Computed values

tetragonal CsAuC2 [P4/mmm]
functional: optB88-vdW
remark: doubtful: it includes the strain energy of another functional's geometry
E_f: 0.06 eV/atom

monoclinic La2CoSi2 [C2/m]
functional: PET-OMat-S (machine-learned potential)
E_f: -0.64 eV/atom

monoclinic Al3GaS6 [Cm]
functional: PBEsol
E_f: -0.95 eV/atom

hexagonal Sc3IrGa2Al3 [P-62m]
functional: r2SCAN
E_f: -0.89 eV/atom

tetragonal Rb10CuAuO4Te2 [I4/mmm]
functional: BEEF-vdW
E_f: -1.09 eV/atom

Ti4TaRu3Al2 [P4mm]
functional: HSE06
remark: doubtful: it includes the strain energy of another functional's geometry
E_f: -0.60 eV/atom

monoclinic Ni7Al3 [C2/m]
functional: WC
remark: doubtful: it includes the strain energy of another functional's geometry
E_f: -0.50 eV/atom

monoclinic In2Sb2Ga2Te9 [C2/m]
functional: rev-vdW-DF2
E_f: -0.19 eV/atom

trigonal RbKZn2P2 [P-3m1]
functional: LDA
remark: doubtful: it includes the strain energy of another functional's geometry
E_f: -0.41 eV/atom

tetragonal V4W5 [I4/mmm]
functional: HSE06
remark: doubtful: it includes the strain energy of another functional's geometry
E_f: -0.09 eV/atom

Li8Ba2BiSb3 [Pm]
functional: LDA
remark: doubtful: it includes the strain energy of another functional's geometry
E_f: -0.83 eV/atom

Ga2Al2N3P [R3m]
functional: PET-OMat-S (machine-learned potential)
E_f: -0.69 eV/atom

monoclinic Cd8Zr3TiO16 [P2]
functional: r2SCAN
E_f: -2.27 eV/atom

tetragonal ScSbSe [P4/nmm]
functional: LDA
remark: doubtful: it includes the strain energy of another functional's geometry
E_f: -1.17 eV/atom

Li2SrAsH [Cmcm]
functional: r2SCAN
E_f: -0.88 eV/atom

Ni6Ag2CoCu3Sn4 [Cm]
functional: HSE06
remark: doubtful: it includes the strain energy of another functional's geometry
E_f: -0.03 eV/atom

Zr5Ni3 [P-4m2]
functional: SevenNet-0 (machine-learned potential)
E_f: -0.09 eV/atom

monoclinic Ta3VS10 [Pm]
functional: r²SCAN+D3(BJ)
E_f: -0.85 eV/atom

monoclinic Y2Co2Ga [C2/c]
functional: MS-B86bl
remark: doubtful: it includes the strain energy of another functional's geometry
E_f: -0.38 eV/atom

orthorhombic Sr4BiSbO [Cmcm]
functional: r²SCAN+D4
remark: doubtful: it includes the strain energy of another functional's geometry
E_f: -1.78 eV/atom

monoclinic SbAsSSe2 [Cm]
functional: rMS-RPBEl
remark: doubtful: it includes the strain energy of another functional's geometry
E_f: -0.08 eV/atom

trigonal Ba2Sr2Ir2O9 [P-3m1]
functional: MACE-MPA-0 (machine-learned potential)
E_f: -1.96 eV/atom

orthorhombic AgGaSO [I2_12_12_1]
functional: optPBE-vdW
remark: doubtful: it includes the strain energy of another functional's geometry
E_f: -0.94 eV/atom

Sc4N2Se3 [C2/m]
functional: HSE06
E_f: -1.95 eV/atom